DFT results

Q: What does PBE give for CSi4 (No. 166)?
A: The crystallographic density Dx is 2.557 g/cc, the ⟨dNN⟩ is 2.092 angstrom, the a is 3.537 angstrom, the lattice parameter c is 44.72 angstrom and the average distance from the C site to its 4 nearest neighbors is 2.065 angstrom.

Task: estimate the PBEsol result for Pt3MgO6 (No. 65).
Answer: crystallographic density Dx 10.55 g/cc, ⟨dNN⟩ 2.006 angstrom, a 7.065 angstrom, cell length b 9.875 angstrom, lattice parameter c 3.183 angstrom and average distance from the Mg site to its 8 nearest neighbors 2.275 angstrom

Q: What does PBEsol give for Pt4YSrC4 (No. 22) (remark: doubtful)?
A: The crystallographic density Dx is 11.93 g/cc.

Q: What does PBE give for Mg4As2O9 (P-3c1)?
A: The crystallographic density Dx is 4.258 g/cc, the ⟨dNN⟩ is 1.902 angstrom, the a is 5.068 angstrom, the lattice parameter c is 13.71 angstrom and the average distance from the As site to its 6 nearest neighbors is 1.891 angstrom.

Task: estimate the rVV10 result for WMo3Se8 (P-6m2).
Answer: crystallographic density Dx 7.120 g/cc, ⟨dNN⟩ 2.575 angstrom, a 3.361 angstrom, lattice parameter c 26.31 angstrom and average distance from the Se site to its 3 nearest neighbors 2.575 angstrom

Task: estimate the PBE+D3(BJ) result for GaBNSb (P-6m2).
Answer: crystallographic density Dx 4.561 g/cc, ⟨dNN⟩ 2.026 angstrom, a 3.510 angstrom, lattice parameter c 7.381 angstrom and average distance from the Sb site to its 3 nearest neighbors 2.026 angstrom

Q: What does PBE+D3(BJ) give for GaAlSe2Te (No. 160)?
A: The crystallographic density Dx is 5.539 g/cc, the ⟨dNN⟩ is 2.595 angstrom, the a is 3.741 angstrom and the average distance from the Al site to its 6 nearest neighbors is 2.681 angstrom.

Q: What does PBE give for TiIrAl (P3m1)?
A: The crystallographic density Dx is 9.603 g/cc, the ⟨dNN⟩ is 2.674 angstrom, the a is 2.859 angstrom, the lattice parameter c is 6.523 angstrom and the average distance from the Ir site to its 12 nearest neighbors is 2.769 angstrom.